Calculated properties

GaSbO4 [Cmmm], conduction electrons / r²SCAN + SOC / Seebeck coefficient S at room temperature and doping concentration 1e+18 cm⁻³: -314 μV/K / Seebeck coefficient S at room temperature and doping concentration 1e+19 cm⁻³: -136 μV/K / Seebeck coefficient S at room temperature and doping concentration 1e+20 cm⁻³: -36 μV/K
Cu2MnTe2 [F-43m] / r²SCAN / gravimetric heat capacity at constant volume (298 K): 0.276 J/(g K)
cupromolybdite (Cu3Mo2O9) / r²SCAN and HSE06 / electronic dielectric constant: 3.79 / index of refraction (n): 1.95 / birefringence: 0.115 / reflectance R (hν < Eg): 0.103 / electronic part of the polarisability (αel): 22.3 Å³ per formula unit / wavenumber of the highest-lying longitudinal polar phonon: 1013 cm^-1
Ca2NbN3 [C2/c], conduction electrons / HSE06 + SOC / Seebeck coefficient S at T = 900 K and doping concentration 1e+18 cm⁻³: -630 μV/K / Seebeck coefficient S at T = 900 K and doping concentration 1e+19 cm⁻³: -432 μV/K / Seebeck coefficient S at T = 900 K and doping concentration 1e+20 cm⁻³: -241 μV/K / Seebeck coefficient S at T = 900 K and doping concentration 1e+21 cm⁻³: -88 μV/K
BaCa2(CO3)2F2 [Cmcm], at 600 K / r²SCAN / lattice contribution to the thermal conductivity parallel to a: 1.3 W/(m K) / b-direction phonon thermal conductivity kph: 1.1 W/(m K) / lattice thermal conductivity along [001]: 1.4 W/(m K)
BaSrNi2O6 [P-6m2] / r²SCAN+U (remark: has imaginary modes; without LO-TO splitting) / highest optical phonon frequency at Γ: 664 cm^-1
Ba(OH)2 [P2_1/c], holes in the valence band / r²SCAN + SOC (remark: The holes are so heavy that they may hop rather than move in bands, which the calculation assumes) / Seebeck coefficient S at T = 900 K and doping concentration 1e+18 cm⁻³: 831 μV/K / Seebeck coefficient S at T = 900 K and doping concentration 1e+19 cm⁻³: 632 μV/K / Seebeck coefficient S at T = 900 K and doping concentration 1e+20 cm⁻³: 434 μV/K / Seebeck coefficient S at T = 900 K and doping concentration 1e+21 cm⁻³: 240 μV/K
Nd3Si2O8Cl [Pnma], at 600 K / r²SCAN / cubic-to-harmonic force ratio in percent at classical thermal displacements: 19 / four-phonon scattering as a percentage of all scattering of heat-carrying phonons: 9 / 100 × κC/(κP + κC): 21